Calculated properties

Crystal & Space group & expt. & Functional & Result \\
\hline
PbSiO₃ & Cmcm & PbSiO3 (amorphous): Young's modulus 44.08 GPa & PBE+D3(BJ) & G_VRH 76.37 GPa; isotropic Young's modulus in the Voigt–Reuss–Hill (VRH) scheme 191.6 GPa; νH 0.254; longitudinal sound speed in the polycrystalline material 5.253 km/s; transverse elastic wave velocity in the polycrystal 3.016 km/s \\
K₂Na₂PBr & P4mm & - & GGA-PBE & G_VRH 7.38 GPa; isotropic Young's modulus in the Voigt–Reuss–Hill (VRH) scheme 19.02 GPa; elastic stiffness coefficient c11 33.85 GPa; elastic stiffness coefficient c12 0.88 GPa; elastic stiffness coefficient c13 11.38 GPa \\